DFT results

At the r2SCAN level, substitutional Pt on the Ni site in amorphous Ni55W45 (sample mean, one value per site) (remark: this method missed its lab check; a learned potential made the glass; only 1 site gave a value; sites were chosen for an easy hop of the host's atom) shows an E_a(vacancy hop) − E_a(Ni self-hop), from barrier difference minus vacancy binding of 0.21 eV.